Simulation summary

HSE06 on r²SCAN geometries predicts that an extra Al atom in phosphosilicate glass with one P to eight Si (charge 0, mean over cells' lowest sites) (remark: not checked against measurements; the glass is a bond-switching model; charge or spin leaves the guest in some cells) has a solution energy relative to a free aluminum atom of -4.66 eV.
DFT-r2SCAN gives the point defect B(Hf) in monoclinic hafnium dioxide (P2₁/c, no. 14) (net charge -1, off-centre B in the optimised geometry, akin to an interstitial with an adjacent vacancy) a B displacement from the ideal lattice site of 1.25 Å.
transition-state theory on r²SCAN+rVV10 gives the reaction [C4H11O3P]* + Ru(tmm)(CO)3 → [C4H11O3P]Ru(tmm)(CO)2* + CO (Ru(tmm)(CO)3 = tricarbonyl(trimethylenemethane)ruthenium) at a full inhibitor layer of butylphosphonic acid (bound by BuPO3H2 → PC4H10O3* + ½ H2; 5.7 per nm²), less one molecule per cell, on pristine Ru(0001) (1.57 nm² supercell, gas pressure 10 Pa) (remark: not checked against measurements; from a constrained structure, not a true saddle; the final products' energy is unknown; the reference layer relaxed to a lower form; with estimated vibrations) a log10 of the net rate per site in s⁻¹ at 150 °C, ignoring competing reactions of -46.6, a log10 of the net rate per site in s⁻¹ at 250 °C, ignoring competing reactions of -37.9 and a log10 of the net rate per site in s⁻¹ at 350 °C, ignoring competing reactions of -32.0.
r²SCAN + transition-state theory gives an O vacancy in amorphous In-Zn oxide (In:Zn = 1:3) (153-atom sample no. 4) (remark: a learned potential made the glass; not checked against measurements) a lg(D / cm² s⁻¹) at 100 °C for q = +2 of -18.9, a lg(D / cm² s⁻¹) at 200 °C for q = +2 of -15.5, a lg(D / cm² s⁻¹) at 300 °C for q = +2 of -13.4 and a lg(D / cm² s⁻¹) at 400 °C for q = +2 of -11.9.
transition-state theory on r²SCAN+rVV10 predicts that the reaction [C2H3O2]* + Mo(CO)6 → [C2H3O2]Mo(CO)5* + CO at a full inhibitor layer of acetic acid (bound by AcOH + NH2* → C2H3O2* + NH3; 4.3 per nm²) on amorphous Si₃N₄ with 4.3 NH₂ and 4.3 NH per 100 Å² of surface (1.16 nm² supercell, gas pressure 10 Pa) (remark: not checked against measurements; its edge-sharing tetrahedra may be unusually reactive; one patch of a glass that a learned potential made; the slab has a lower form; with estimated vibrations) has a log10 of the net rate per site in s⁻¹ at 150 °C, ignoring competing reactions of -9.3, a log10 of the net rate per site in s⁻¹ at 250 °C, ignoring competing reactions of -7.6 and a log10 of the net rate per site in s⁻¹ at 350 °C, ignoring competing reactions of -6.4.
HISS predicts that the interstitial O₂ molecule in InGaZnO₄ (amorphous, low density, 5.24 g/cm³) (void-adjacent site where it sits as triplet O₂ in charge state 0, neither O bonded to a metal) (remark: a learned potential made the glass; not checked against measurements, and a related check on crystals missed; one site in one model) has a transition level (2-/0) below Ec of 0.64 eV, an acceptor level (-/0) below Ec of 0.68 eV and a double acceptor level (2-/-) below Ec of 0.61 eV.
LAK on r²SCAN geometries predicts that an O atom (bonded to 2 Ga; 1.45 Å from the defect) at interstitial H (charge +1; as a hydroxyl; nearest metals Ga at 2.2 Å, Ga at 2.3 Å, Ga at 2.6 Å, Ga at 2.8 Å and Ga at 3.4 Å) in amorphous ternary oxide containing gallium and zinc in a mole ratio of 2 to 1 (remark: such values missed their lab check; a learned potential made the glass) has a nuclear quadrupole coupling constant C_Q of ¹⁷O of -4.82 MHz.
optB88-vdW//r²SCAN+rVV10 predicts that the reaction O-[C3H9Si]* + Ta(NMe2)5 → O-Ta(NMe2)4* + [C3H9Si]NMe2 (Ta(NMe2)5 = pentakis(dimethylamido)tantalum) at a full inhibitor layer of (dimethylamino)trimethylsilane (bound by SiMe3(NMe2) + H* → SiC3H9* + C2H7N; 2.8 per nm²) on amorphous SiO₂ surface with an OH density of 4.1 nm⁻² (in-plane cell area 1.45 nm²) (remark: not checked against measurements; from a constrained structure, not a true saddle; one patch of a glass that a learned potential made; the slab has a lower form) has an apparent activation energy relative to the separated reactants of 2.60 eV and a surface reaction barrier starting from the adsorbed state of 3.54 eV.